WC gives NiRh (P6̄m2) a net magnetic moment μ of 0.75 μB/atom. rev-vdW-DF2 gives an atomically thin sheet of Fe₂AsI (P4mm) (2-layer slab) a net magnetic moment μ of 1.18 μB/atom.